DFT results

HISS run on interstitially incorporated C close to where the SiO2 film meets the 4H-SiC(11-20) substrate, amorphous SiO2 side of interface 1, depth 0.9 Å, bound to 1 C and 2 Si in the +2 charge state, 1 C and 2 Si in the -2 state (remark: one site in one model; includes a wider rearrangement of the stack; the defect moves or rebonds away from this site; not converged with the cell's size; the same calculation in HSE06 missed its lab check) finished: effective correlation energy U_eff at charge state -1 = 0.69 eV